Formula & System & Method & Remark & Stable charge across the gap of amorphous InGaZnO4 [e] \\
\hline
V_O with added F near the a-Al$_{2}$O$_{3}$/a-InGaZnO$_{4}$ interface & 2.0 Å deep in a-Al$_{2}$O$_{3}$, measured from interface 1 & r2SCAN & one site in one model; shallow levels aren't counted & 1 \\
oxygen vacancy with incorporated chlorine near the interface of amorphous SiO$_{2}$ on amorphous InGaZnO$_{4}$, model 2 & 3.2 Å deep in a-InGaZnO$_{4}$, measured from interface 1 & HSE06 & one site in one model; shallow levels aren't counted & 1 \\
O vacancy with 2 added F atoms near the amorphous HfO$_{2}$/amorphous InGaZnO$_{4}$ interface & 2.4 Å deep in a-InGaZnO$_{4}$, measured from interface 1 & r2SCAN & one site in one model; shallow levels aren't counted; includes a wider rearrangement of the stack & 0.00 \\